crystal & space group & theory & result \\
\hline
Al7 Ho3 Pt2 & #166 & r2SCAN & ρ 8.01 g/cm3; Fermi-level density of states 0.41 per eV per atom \\
F1 Fe1 O5 Ti2 & #109 & r²SCAN+U & ρ 3.95 g/cm3; energy above the convex hull of competing phases 55 meV atom⁻¹ \\
Co2FeAl & Fm-3m & r2SCAN & ρ 7.36 g/cm3; energy above the convex hull of competing phases -8 meV atom⁻¹; cohesive energy per atom 4.82 eV/atom; Fermi-level density of states 0.23 per eV per atom \\
Ga2 O7 Ti2 & #10 & r2SCAN & ρ 4.84 g/cm3; energy above the convex hull of competing phases 11 meV atom⁻¹; cohesive energy per atom 5.93 eV/atom \\
Na3Zn2Al3S8 & P-4 & r2SCAN & ρ 2.55 g/cm3; energy above the convex hull of competing phases 54 meV atom⁻¹; cohesive energy per atom 3.79 eV/atom \\
Be11 Pt5 Ti8 & #25 & r2SCAN & ρ 8.05 g/cm3; cohesive energy per atom 5.08 eV/atom; Fermi-level density of states 0.544 per eV per atom \\
ScZrTiRu3 & P4mm & r2SCAN & ρ 8.42 g/cm3; energy above the convex hull of competing phases 26 meV atom⁻¹; cohesive energy per atom 6.27 eV/atom; Fermi-level density of states 0.29 per eV per atom \\
B4 O1 Sc3 & #166 & r2SCAN & ρ 3.93 g/cm3; energy above the convex hull of competing phases 1 meV atom⁻¹; cohesive energy per atom 6.47 eV/atom; Fermi-level density of states 0.24 per eV per atom \\